First-principles data

CaF2 (Pmc21), (010) surface, 4.2 Å film
functional: DFT (r2SCAN)
E_surf: 0.70 J/m2
measured: CaF2 (Fm-3m): surface energy = 0.45 J/m² (experimental)

MgO(110) slab, 13.5 Å thick film
functional: DFT-PBEsol
remark: doubtful: it includes the strain energy of another functional's geometry
E_surf: 2.29 J/m2
measured: MgO (Fm-3m): surface energy = 1.2 J/m² (298 K)

CdHg2SeTe2(11-20) slab (P3m1), 9.2 Å thick film
functional: DFT (r2SCAN)
E_surf: 0.17 J/m2

HfSnO4(010) slab (Cmmm), 6.8 Å thick film
functional: MACE-MPA-0+D3(BJ) (machine-learned potential)
E_surf: 1.22 J/m2

CaGe2(11-20) slab (P-3m1), 10.1 Å thick film
functional: PET-OMAD-S (machine-learned potential)
E_surf: 0.73 J/m2

W2Mo(10-10) slab (P-3m1), 15.4 Å thick film
functional: MACE-MPA-0 (machine-learned potential)
E_surf: 3.64 J/m2

RuCuAl(110) slab (F-43m), 7.9 Å thick film
functional: PW91
remark: doubtful: it includes the strain energy of another functional's geometry
E_surf: 1.35 J/m2

PbSnS2(10-10) slab (R-3m), 7.1 Å thick film
functional: PET-MAD-S 1.6 (machine-learned potential)
E_surf: 0.26 J/m2

AlSb(100) slab (I-4m2), 8.2 Å thick film
functional: DFT-PBE
E_surf: 0.52 J/m2

ScVSn2(100) slab (Pmn21), 6.4 Å thick film
functional: DFT-PBEsol
E_surf: 0.88 J/m2

β-Sn3N4(0001) slab (P63/m), 3.4 Å thick film
functional: MACE-MPA-0 (machine-learned potential)
E_surf: 0.84 J/m2

ilmenite KSbO3(11-20) slab, 5.5 Å thick film
functional: DFT (r2SCAN)
remark: doubtful: it includes the strain energy of another functional's geometry
E_surf: 0.71 J/m2

Ru2Ni(11-20) slab (P-3m1), 6.6 Å thick film
functional: MACE-MPA-0 (machine-learned potential)
E_surf: 2.54 J/m2

Zr2SnSiO8 (I-4m2), (100) surface, 6.8 Å film
functional: rigid-ion Morse (force field)
E_surf: 1.21 J/m2

Co2Si(100) slab (Pnma), 9.8 Å thick film
functional: PET-OMat-S (machine-learned potential)
E_surf: 2.34 J/m2

Sc2InAl2N5(100) slab (C2/m), 4.4 Å thick film
functional: DFT-PBEsol
E_surf: 3.10 J/m2

CaYAsS (P4/mmm), (110) surface, 8.5 Å film
functional: revPBE
remark: doubtful: it includes the strain energy of another functional's geometry
E_surf: 0.48 J/m2

SrCu2Sb2(100) slab (P4/nmm), 6.8 Å thick film
functional: DFT (r2SCAN)
remark: doubtful: it includes the strain energy of another functional's geometry
E_surf: 0.61 J/m2

GaN(10-10) slab, 8.3 Å thick film
functional: MACE-MPA-0+D3(BJ) (machine-learned potential)
E_surf: 1.89 J/m2

CuAu-type LiBi(110) slab, 7.1 Å thick film
functional: PET-MAD-S 1.6 (machine-learned potential)
E_surf: 0.45 J/m2

HfMoAs4(010) slab (Cm), 8.4 Å thick film
functional: RPBE
remark: doubtful: it includes the strain energy of another functional's geometry
E_surf: 1.29 J/m2

ThCr2Si2-type SrCo2P2(101) slab, 7.1 Å thick film
functional: MACE-MPA-0 (machine-learned potential)
E_surf: 1.21 J/m2

ordered In0.8Al0.2Sb(010) slab (Cm), 4.6 Å thick film
functional: SevenNet-l3i5 (machine-learned potential)
E_surf: 0.30 J/m2

NbTi (Cmmm), (100) surface, 4.8 Å film
functional: PET-OMat-S (machine-learned potential)
E_surf: 1.70 J/m2